Task: estimate the DFT (PBEsol) result for Ti2B2C (No. 166).
Answer: ρ 4.77 g/cm3 and N(EF) 0.10 per eV per atom

Task: estimate the HSE06 defect energies with PBEsol corrections in mass action result for cubic (3C) SiC with gallium doping of 10^18.05 cm⁻³, grown at 1400 °C and anion share 1 (remark: in holes, at the solubility limit).
Answer: base-10 logarithm of the doping limit per cm³ 17.33

Q: What does r2SCAN meta-GGA give for SrAlF5 (No. 15)?
A: The E_form is -4.0 eV/atom.

Q: What does HSE06+D3 give for ZnSiF6 (No. 148)?
A: The computed Eg^dir is 8.75 eV, the ρ is 3.87 g/cm3 and the decomposition energy ΔEd (compound minus competing phases) is -30 meV atom⁻¹.